First-principles data

C4H12BKO12Sr (space group P1) by r²SCAN+rVV10 and r²SCAN -> wavenumber of the most intense Raman band 3357 cm^-1, integrated intensity of the strongest Raman line as a percentage of the total 8, Raman efficiency of the strongest peak 22 ×10⁻⁹ per cm per sr, Raman efficiency summed over all modes 290 ×10⁻⁹ per cm per sr, average high-frequency dielectric constant ε_∞ 2.43
Se3S2 (space group Cc) by r²SCAN+rVV10 and r²SCAN -> wavenumber of the most intense Raman band 240 cm^-1, integrated intensity of the strongest Raman line as a percentage of the total 18, Raman efficiency of the strongest peak 3000 ×10⁻⁹ per cm per sr, Raman efficiency summed over all modes 16000 ×10⁻⁹ per cm per sr, average high-frequency dielectric constant ε_∞ 5.32
Sr2P2S6 (space group P21/c) by r2SCAN meta-GGA -> wavenumber of the most intense Raman band 384 cm^-1, integrated intensity of the strongest Raman line as a percentage of the total 32, Raman efficiency of the strongest peak 760 ×10⁻⁹ per cm per sr, Raman efficiency summed over all modes 2400 ×10⁻⁹ per cm per sr, average high-frequency dielectric constant ε_∞ 4.54
WMoS4 (space group Cmm2) by r²SCAN+rVV10 and r²SCAN -> wavenumber of the most intense Raman band 422 cm^-1, integrated intensity of the strongest Raman line as a percentage of the total 35, Raman efficiency of the strongest peak 1300 ×10⁻⁹ per cm per sr, Raman efficiency summed over all modes 3700 ×10⁻⁹ per cm per sr, average high-frequency dielectric constant ε_∞ 10.95